DFT results

At the r2SCAN level, La6Rh20P13 (P-3) shows a mean Bader basin volume V_Bader of La of 19.2 Å3, a mean Bader basin volume V_Bader of Rh of 16.1 Å3 and a mean Bader basin volume V_Bader of P of 14.5 Å3.